DFT results

crystal & symmetry & method & mean density of states in a window of roughly ±0.2 eV centred on E_F [states/eV per atom] \\
\hline
trigonal carborundum & #156 & r2SCAN & 0.160 \\